a-InGaZnO₄ (low density, 5.53 g/cc), Zn atom (bonded to 4 O; 2.41 Å from the defect) at interstitial H (charge -1; as H on metal; nearest metals In at 2.0 Å, In at 2.0 Å, Zn at 2.4 Å, Zn at 2.9 Å and In at 3.1 Å) by r²SCAN (remark: not checked against measurements; a learned potential made the glass; usually not the lowest form at this charge; without the cell's charged background, about 0.2 eV higher per unit of positive charge; with the core hole its sign may differ) => ΔE_B(Zn 1s, initial state) with respect to the pristine-film Zn average 0.07 eV, Zn 1s binding energy shift in the initial-state approximation, relative to the same atom without the defect -0.11 eV